crystal  space group  method  ΔHf [eV/atom]
Li4Cd3ZnP4  P-4m2  DFT (r2SCAN)  -0.58